DFT (r2SCAN) run on Zr6GaBi in Pm-3 finished: absorptive part of the interband relative permittivity at 3 eV = 14, absorptive part of the interband relative permittivity at 5 eV = 9.5